{"formula": "N vacancy with added F near the interface of SiO2 on the polar faces of GaN", "case": "in the GaN, 1.3 Å away from interface 1 with SiO2, gallium face (0001)", "xc": "DFT (r2SCAN)", "remark": "one site in one model; the defect moves or rebonds away from this site; includes a wider rearrangement of the stack; its rebonding leaves an atom further out short of a bond; its depth differs with its charge; an unsure charge correction; not checked against measurements", "binding energy (positive if bound) relative to interstitial F 4.9 Å into the GaN (Fermi level at the VBM of GaN) [eV]": 2.08}